Calculated properties

Calculations on a vertical HfSeS/MoO3 heterostructure of monolayers with r2SCAN+rVV10 with HSE06 band edges (remark: unreliable, as it has next to no gap; this method failed a lab check: barrier for holes) yield a hole barrier from the lower sheet into the upper of -2.45 eV.
With r2SCAN+rVV10, we obtain for P213 PtAl(110) on Fm-3m SnF3(110) a shortest distance across of 1.69 Å and an interface dipole of -0.190 eV.